Computed values

| Crystal | Method | Remark | Energy per atom to add monolayer 3 from the unstrained bulk metal [eV] |
|---|---|---|---|
| pseudomorphic ruthenium on titanium (0001) | RPBE | the same calculation in r2SCAN+rVV10 missed its lab check on wetting; the slab's magnetism may be an artefact | 0.19 |
| pseudomorphic niobium on palladium (100) | r²SCAN+rVV10 | this method missed its lab check on wetting; the program warned about an electronic state; the slab's magnetism may be an artefact | 0.28 |
| pseudomorphically strained Pt thin film on an adsorbate-free cubic TaN(100) substrate | PBEsol | the same calculation in r2SCAN+rVV10 missed its lab check on wetting; a soft, vacancy-free slab, unlike the real crystal; the slab's layers can slide, which moves energies by 0.2 eV | -0.05 |
| pseudomorphically strained Ni thin film on an adsorbate-free cubic TaN(100) substrate | PBEsol | the same calculation in r2SCAN+rVV10 missed its lab check on wetting; a layer relaxed to another structure in this method; includes a change of the substrate itself; a soft, vacancy-free slab, unlike the real crystal; the slab's layers can slide, which moves energies by 0.2 eV | 0.21 |
| pseudomorphic aluminum on platinum (110) | rev-vdW-DF2 | the same calculation in r2SCAN+rVV10 missed its lab check on wetting | -0.29 |
| pseudomorphically strained Mg thin film on an adsorbate-free cubic TaN(100) substrate | r²SCAN+rVV10 | this method missed its lab check on wetting; a soft, vacancy-free slab, unlike the real crystal; the slab's layers can slide, which moves energies by 0.2 eV | 0.02 |
| pseudomorphically strained Rh thin film on an adsorbate-free cubic TaN(100) substrate | rev-vdW-DF2 | the same calculation in r2SCAN+rVV10 missed its lab check on wetting; includes a change of the substrate itself; a form with a torn or sheared substrate is lower; a soft, vacancy-free slab, unlike the real crystal; the slab's layers can slide, which moves energies by 0.2 eV | -0.02 |
| pseudomorphically strained Pd thin film on an adsorbate-free cubic TaN(100) substrate | r²SCAN+rVV10 | this method missed its lab check on wetting; this method wrongly makes the bulk metal magnetic; includes a change of the substrate itself; a form with a torn or sheared substrate is lower; a soft, vacancy-free slab, unlike the real crystal; the slab's layers can slide, which moves energies by 0.2 eV | 0.16 |
| pseudomorphic osmium on gold (110) | PBEsol | the same calculation in r2SCAN+rVV10 missed its lab check on wetting; two layers have merged into one denser, buckled layer | 0.59 |
| pseudomorphic iron on gold (110) | r²SCAN+rVV10 | this method missed its lab check on wetting; two layers have merged into one denser, buckled layer | -0.21 |
| pseudomorphically strained Ti thin film on an adsorbate-free cubic TaN(100) substrate | r²SCAN+rVV10 | this method missed its lab check on wetting; includes a change of the substrate itself; a soft, vacancy-free slab, unlike the real crystal; the slab's layers can slide, which moves energies by 0.2 eV | 0.13 |
| pseudomorphic cobalt on aluminum (100) | rev-vdW-DF2 | the same calculation in r2SCAN+rVV10 missed its lab check on wetting | 0.06 |